Computed values

- LaIn3 in Pm-3m: r2SCAN calculated E_gap 0.00 eV; vs experiment: band gap 0 eV (AuCu3 type, a metal, no gap)
- ordered Ba₀.₅Ca₀.₅Sn in Pmmn: PBE calculated E_gap 0.00 eV